Calculated properties

HSE06 hybrid DFT gives GaAl2InO6 [R3, rhombohedral] (remark: doubtful: it includes the strain energy of another functional's geometry) an excess enthalpy over a mechanical mixture of R3 InGa3O6 and R3 InAl3O6 of 0.803 meV per atom.